Calculated properties

Hf6RhPb2 (P-62m), +1% uniaxial strain along [0001]; PBEsol; electronic density of states near the Fermi level (within about 0.2 eV): 0.841 states/eV per atom; uniaxial stress (tension positive): 0.806 GPa
ordered YAs₀.₅Sb₀.₅ (P3m1), at 1.5 gigapascals; r2SCAN; electronic density of states near the Fermi level (within about 0.2 eV): 0.139 states/eV per atom